At the harmonic transition-state theory on optB88-vdW//rev-vdW-DF2 level, the reaction Al(CH3)* + H* → Al* + CH4* on Al-terminated RuAl(100) (remark: the same calculation in rev-vdW-DF2 missed its lab check on barriers; a lower minimum lies just before the saddle) shows a log10 of the forward rate coefficient in s⁻¹ per surface site at 200 °C, for unit coverages of the reactants of -2.6, a log10 of the forward rate coefficient in s⁻¹ per surface site at 300 °C, for unit coverages of the reactants of 0.2 and a log10 of the forward rate coefficient in s⁻¹ per surface site at 400 °C, for unit coverages of the reactants of 2.2. At the rev-vdW-DF2 on r2SCAN+rVV10 geometries level, the reaction Ge-S + HF → Ge-F + H-S of one molecule with one Ge-S bond in GeS2 (amorphous) (single reaction site picked for a low TS: breaking bond 2.25 Å, first shell of attacked Ge 4 S, first shell of leaving S 2 Ge, angle at leaving atom 104°) (remark: barely checked against measurements; a learned potential made the glass; other bonds change too; probably about 0.2 eV too low, to judge by coupled cluster on molecules; the highest of 2 saddles; includes a lasting rearrangement of the glass; a higher saddle may lie on the way) shows a transition-state energy relative to the gas-phase molecule and pristine glass of 0.00 eV. According to transition-state theory on ωB97M-V//r2SCAN+rVV10, the reaction O-H* + AlMe2(OiPr) → O-AlMe2* + iPrOH (AlMe2(OiPr) = isopropoxodimethylaluminium) at a full inhibitor layer of (dimethylamino)trimethylsilane (bound by SiMe3(NMe2) + H* → SiC3H9* + C2H7N; 2.7 per nm²) on amorphous Al2O3 with 7.2 OH/nm² (1.11 nm² surface unit cell, gas-phase pressure of 10 Pa) (remark: not checked against measurements; from a constrained structure, not a true saddle; one patch of a glass that a learned potential made; the slab has a lower form; the top may be a constrained point on the way into the layer; with estimated vibrations) has an Ea(from adsorbed state, 250 °C) in the Arrhenius rate law of 0.96 eV, a log10 of the rate constant from the adsorbed state in s⁻¹ at 250 °C of 3.8, a log10 of the backward rate constant (s⁻¹) at 250 °C of 1.5 and a log10 of the probability of reaction per gas-surface collision at 250 °C of -6.0. According to optB88-vdW//rev-vdW-DF2, the reaction Ru(CH2CHCHCH2)(PhEt)* → Ru(CH2CHCHCH2)* + PhEt* on Ru(0001) (PhEt: ethylbenzene) (remark: the same calculation in rev-vdW-DF2 missed its lab check) has a barrier height from the adsorbed reactant to the transition state of 0.11 eV and a transition-state energy referenced to the vapor-phase reactant of -3.15 eV. According to PBEsol + Landauer transport, the Σ49 (853)[-111] symmetric tilt grain boundary in fcc Cu (remark: the same calculation in r2SCAN missed its lab check) has an ASR (area-specific resistance) of 0.163 fΩ m², an average probability of electron reflection of 15.7 % and a Landauer–Büttiker conductance per unit area of 0.9602 ×10¹⁵ S/m². According to rev-vdW-DF2//r2SCAN+rVV10, the reaction O-H* + HfCl4 → O-HfCl3* + HCl (first ligand exchange) on α-cristobalite SiO2(101) with 2.4 OSiMe3 and 2.4 OH per nm² (1.63 nm² cell) (remark: r2SCAN+rVV10 missed its lab check on barriers) has an Ea (relative to the adsorbed state) of 0.62 eV, a saddle-point energy relative to the separated reactants of -0.11 eV, a reverse activation energy from the adsorbed products of 0.27 eV and an overall energy barrier including desorption (largest rise from any state to a later one) of 0.71 eV. According to PBEsol, Pt4 cluster on W(110) (putative global minimum, unreacted with the surface) (remark: the same calculation in r2SCAN+rVV10 missed its lab check) has an energy gain per atom on clustering of isolated adatoms (positive if clustering is favorable) of 0.17 eV, a detachment energy of one atom to an isolated adatom of 0.30 eV, an E_form per atom (vs. bulk metal) of -0.85 eV and an E_frag (2 + 2 atoms, fragments adsorbed) of 0.48 eV. At the HSE06 on r2SCAN geometries level, an O atom (bonded to 2 In and 2 Zn; 3.41 Å from the defect) at an O vacancy (charge +2; the missing O was bonded to 2 In, 1 Ga and 1 Zn; nearest metals Zn at 1.9 Å, Ga at 2.0 Å, In at 2.3 Å, In at 3.1 Å and In at 3.6 Å) in low-density a-InGaZnO4 model with ρ = 5.24 g·cm⁻³ (remark: such values missed their lab check; a learned potential made the glass; includes a lasting rearrangement of the glass) shows an electric quadrupole coupling constant C_Q of the O-17 nucleus of -1.77 MHz. At the DLPNO-CCSD(T)/CBS//B3LYP-D4 plus ωB97M-V/SMD solvation level, Si-Si bond cleavage in Si(SiH3)F2-SiH3 (a cluster model of silicon) by NH3 in aqueous solution (microsolvated by 3 extra waters, 1 mol/L etchant, associative route) (remark: this method missed its lab check; the change with temperature is unreliable) shows a log10 of the reaction rate per bond in 1/s from the Eyring equation at 80 °C with 1 M etchant of -4.7. At the PBE0-D3(BJ)//ωB97X-D3(BJ) level, the gas-phase dissociation Zr(NH2)2(NMe2)2 → Zr(NH2)2(NMe2) + NMe2 (remark: not checked against measurements) shows a BDE at 0 K of 3.56 eV. At the r2SCAN+rVV10 level, ZnEt2 adsorbed on Si0.5Ge0.5(100)-(2×1), with one H on each dimer atom (coverage 0.82 per nm², reacted: split into ZnC2H5 (on Ge) and C2H5 (on Si), 1 Zn-C bond opened) (remark: not checked against measurements; one random arrangement of the alloy; other products may be lower) shows an E_ads for reactive adsorption from the gas phase (negative if exothermic) of -1.01 eV. According to RPBE//rev-vdW-DF2, the reaction WCl6(g) + 2 SiCl4(g) + 7 H2(g) → WSi2(s) + 14 HCl(g) (remark: this method missed its lab check, putting depositions too far uphill) has an electronic reaction energy ΔEr of 5.33 eV, a thermodynamic driving force as ΔG of reaction at 200 °C, each gas at 1 bar of 2.21 eV, a thermodynamic driving force as ΔG of reaction at 300 °C, each gas at 1 bar of 1.56 eV and a thermodynamic driving force as ΔG of reaction at 400 °C, each gas at 1 bar of 0.92 eV.